DFT results

formula, case, theory, remark, result
"IrCl₃ + SiHCl₃ → Ir(SiCl₃)Cl₂ + HCl (silylation, gas phase)", -, r2SCAN-D4//ωB97X-D3(BJ), not checked against measurements; strong spin-orbit coupling is left out, "activation enthalpy at 298 K (from separated reactants, triplet path) -64.7 kJ/mol"
reaction CoCp(CO)2(g) + 2 SiH4(g) → CoSi2(s) + CH3CCH(g) + C2H2(g) + 2 CO(g) + 7/2 H2(g), -, optB88-vdW//rev-vdW-DF2, "this method missed its lab check, putting depositions too far uphill", electronic reaction energy 3.43 eV; reaction free energy with each gas at 1 bar (200 °C) 0.23 eV; reaction free energy with each gas at 1 bar (300 °C) -0.38 eV; reaction free energy with each gas at 1 bar (400 °C) -0.99 eV
N on O's site in amorphous Ga-Zn oxide (Ga:Zn = 5:1), "Fermi level at the conduction band minimum, against ½N2 and ½O2", DFT-HSE06, "a learned potential made the glass; not checked against measurements, and a related check on crystals missed; a single hole may be bound too weakly", standard deviation over sites of the formation energy (charge 0) 0.17 eV
amorphous In-Ga-Zn oxide (In:Ga:Zn = 1:4:1), "Zn atom (neighbours O at 1.91, 2.23 and 2.26 Å; H at 1.73 Å; nearest metal Ga at 2.91 Å; 1.73 Å from the defect) at an O vacancy holding two H (charge 0; as two H on metals; the missing O was bonded to 1 In, 1 Ga and 1 Zn; nearest metals Zn at 2.1 Å, Ga at 2.2 Å, In at 2.6 Å, Ga at 2.8 Å and Zn at 3.1 Å)", HSE06 ΔSCF on r2SCAN geometries, not checked against measurements; a learned potential made the glass, core-level Zn 2p binding-energy shift (relative to its element's mean in the defect-free film) 0.52 eV